Calculated properties

[mBEEF] Ca₂RhZn₃, film with its surfaces parallel to the (101̄0) planes, about 9 Å thick (on the ordered crystal's own axes): work function φ = 2.72 eV
[r²SCAN] tetragonal YAu₂(001) slab (space group #139), 4.5 Å film: work function φ = 4.42 eV
[GGA-PBEsol] CrMnIrSi, film with its surfaces parallel to the (110) planes, about 8 Å thick, with Nb for the outermost Cr (remark: doubtful): work function φ = 4.54 eV
[HSEsol] Au2AgZn4 (space group R-3m), (10-11) surface, 11.1 Å film: work function φ = 4.08 eV